DFT (PBEsol) gives Sc3RuRh2Ga3 in P-62m (remark: without LO-TO splitting) a top optical phonon of 260 cm⁻¹.
r2SCAN+D3(BJ) predicts that Sr2CdBr6 in P-31m (at 1.5 GPa) (remark: without LO-TO splitting) has a top optical phonon of 169 cm⁻¹.
r2SCAN+rVV10 predicts that ZrMoSe4 in P-6m2 (remark: without LO-TO splitting) has a top optical phonon of 323 cm⁻¹.
DFT (r2SCAN) gives CuLi₄NF₂ in Immm (remark: without LO-TO splitting) a top optical phonon of 941 cm⁻¹.
DFT (PBEsol) gives NbIr in P4/mmm (remark: without LO-TO splitting) a top optical phonon of 210 cm⁻¹.
DFT (PBEsol) predicts that TaZrN₂ in P-3m1 (remark: without LO-TO splitting) has a top optical phonon of 512 cm⁻¹.
PET-MAD-S 1.6 (machine-learned potential) predicts that GaTi₂Hf in P4/mmm (remark: without LO-TO splitting) has a top optical phonon of 259 cm⁻¹.
DFT (r2SCAN) gives beta-bismuth tetratitanate (uniaxial strain ε = -0.5% along [010]) (remark: without LO-TO splitting) a top optical phonon of 898 cm⁻¹.
hybrid DFT (HSE06) predicts that TlRuBa₂O₆ in Fm-3m (using the Ba₂RuAlO₆ cell parameters) (remark: without LO-TO splitting) has a top optical phonon of 981 cm⁻¹.
HISS predicts that GaRuMg in Pmmm ((100)-plane biaxial strain: +1.6%) (remark: without LO-TO splitting) has a top optical phonon of 295 cm⁻¹.
DFT (r2SCAN) gives WScN₃ in P2₁/m (remark: without LO-TO splitting) a top optical phonon of 971 cm⁻¹.
DFT (PBEsol) predicts that CuAuCs₄As₂ in C2/m (remark: without LO-TO splitting) has a top optical phonon of 267 cm⁻¹.
DFT (PBEsol) predicts that Al₂Se₂Te in I4₁md (remark: without LO-TO splitting) has a top optical phonon of 427 cm⁻¹.
hybrid DFT (HSE06) predicts that Pt₃RhCa₂ in R-3m (shear strain of +6.75% between the [1-100] and [0001] directions) (remark: without LO-TO splitting) has a top optical phonon of 248 cm⁻¹.
r2SCAN+rVV10 predicts that Ge₂As₂Te₅ in P-3m1 ((10-10)-plane biaxial strain: -1.6%) (remark: without LO-TO splitting) has a top optical phonon of 196 cm⁻¹.
DFT (PBEsol) predicts that V₂ZrHfGe₂ in I4mm (remark: without LO-TO splitting) has a top optical phonon of 293 cm⁻¹.